DFT results

When the cadmium zinc phosphide CdZn7P16 (space group C2) is calculated with DFT-r2SCAN, the calculated fundamental gap including spin–orbit effects is 1.55 eV. We ran DFT-r2SCAN on Zr3Ir3SiP2 (space group Pnma) and found that its formation energy is -1.25 eV atom⁻¹. In the lab, Cu3As (phase not stated) shows a formation enthalpy of -2.8 kcal/mol (298 K). When copper(I) arsenide (space group P63/mmc) is calculated with DFT-r2SCAN, the formation energy is 0.06 eV atom⁻¹. We ran DFT-r2SCAN on the (001) face of LaNiZn intermetallic (space group C2/m) (spin-unpolarized) and found that its E_surf is 0.81 J/m². We ran DFT-r2SCAN on WMn4Ni8Hg8 intermetallic (space group P4/m) and found that its weighted surface energy γ̄ (Wulff shape) is 0.64 J/m², its Wulff area ratio A_{hkl}/A_total for the dominant form is 75 %, its flatness of the equilibrium crystal shape is 1, its elongation of the Wulff polyhedron is 1.9 and its energy of formation for a particle 5 nanometres in size is 0.237 eV atom⁻¹. We ran DFT-r2SCAN on ZrTi3Si4 (space group Pmmn) and found that its G is 95 GPa and its Young's modulus (Y) is 236 GPa. We ran r²SCAN+rVV10 on Be4TeSe3 (space group Pmm2) and found that its G is 53 GPa and its Young's modulus (Y) is 128 GPa. When silicon(IV) sulfide (space group C2/c) is calculated with r²SCAN+rVV10, without spin-orbit coupling, at 300 K, the electron density-of-states effective mass is 1.46 mₑ and the density of states effective mass of holes mdh is 3.32 mₑ. We ran DFT-r2SCAN on magnesium dimolybdate (space group P21/c) and found that its hole polaron level depth (ε_pol − E_VBM) is 2.14 eV and its energy gain upon hole self-trapping is 0.77 eV. We ran DFT-r2SCAN on the nickel aluminum silicide Ni5AlSi (space group P4/mmm) (remark: the magnetic order is undecided) and found that its total magnetic moment per atom is 0.04 μ_B/atom. When tantalum(IV) telluride (space group R-3c) is calculated with optB86b-vdW, the formation energy is -0.30 eV atom⁻¹. When the (001) face of Rh6InAl4Sn intermetallic (space group Immm) is calculated with RPBE, the adsorption energy of CO calculated with the RPBE functional is -0.18 eV.